Computed values

Crystal  Space group  Case  Functional  Result
chalcopyrite copper aluminum diselenide  -  Te-for-Al substitution, x_Te = 10%  r2SCAN  M_tot per cell 1 Bohr magnetons; highest spin moment of any atom 0.243 Bohr magnetons
AgGaTe2 (silver gallium telluride)  P2_1/c  (100) face, 7.6-Å-thick slab  HISS+SOC  CBM depth below vacuum 3.21 eV